Calculations on SnK₂Cl₆ (Fm3̄m, #225) (uniaxial [110] strain of +2.4%, laterally clamped) with DFT (r2SCAN) (remark: doubtful) yield a hole conductivity effective mass (directional harmonic mean) of 1.210 m_e.
Calculations on Zn4S3Se (P3m1) (+1.5% biaxial strain in the (11-20) plane, other dimensions held) with DFT (LDA) yield a theoretical smallest valence-to-conduction band gap at the same k-point of 1.175 eV.